First-principles data

crystal & case & theory & maximum displacement magnitude u$_{max}$ among sheet atoms [angstrom] & magnetic moment from the integrated net spin density [Bohr magnetons] \\
\hline
single N$_{2}$ molecule on freestanding graphene with a pore formed by removing one six-carbon ring and capping each of the 6 edge atoms with one H & at the physisorption minimum & r²SCAN+rVV10 & 0.16 & 0.00 \\